Compound  System  Functional  Remark  Binding energy of the reactant to the surface (negative if bound) [eV]  Energy of reaction ΔEr (reactants and products both separated) [eV]  Relative energy of the adsorbed product state before desorption (separated reactants = 0) [eV]  Gaseous product desorption energy [eV]
α-cristobalite SiO₂(101) surface with 4.9 single silanol groups/nm²  reaction O-H* + TiCp(OMe)3 → O-Ti(C5H5)(OMe)2* + MeOH (first ligand exchange), 1.63 nm² cell  HSE06-D3(BJ)//r2SCAN+rVV10 with a ωB97M-V cluster correction  not checked against measurements  -1.38  -0.92  -1.57  0.65